Formula & Symmetry & Theory & Result \\
\hline
trigonal Ti₂PtTe₆ & #162 & r2SCAN+rVV10 & n(Te 5p) per atom summed over filled states 4.3; occupied Te 5p band centre relative to EF -3.19 eV \\
C5H5Br3GaN & P21/c & r2SCAN+rVV10 & n(N 2p) per atom summed over filled states 3.5; occupied N 2p band center relative to the valence band maximum -4.84 eV; n(H 1s) per atom summed over filled states 0.7; occupied H 1s band center relative to the valence band maximum -5.36 eV; n(Ga 4s) per atom summed over filled states 0.9; occupied Ga 4s band center relative to the valence band maximum -6.85 eV \\
monoclinic Fe₂La₂Si₂B & #12 & r2SCAN & n(La 5d) per atom summed over filled states 2.2; occupied La 5d band centre relative to EF -2.58 eV; n(La 4f) per atom summed over filled states 0.2; occupied La 4f band centre relative to EF -1.83 eV; n(Fe 3d) per atom summed over filled states 6.9; occupied Fe 3d band centre relative to EF -2.13 eV \\
Ti8In4CN3 & P-3m1 & r2SCAN & n(Ti 3d) per atom summed over filled states 2.7; occupied Ti 3d band centre relative to EF -2.50 eV; n(In 5s) per atom summed over filled states 1.1; occupied In 5s band centre relative to EF -5.89 eV; n(In 5p) per atom summed over filled states 2.3; occupied In 5p band centre relative to EF -3.22 eV \\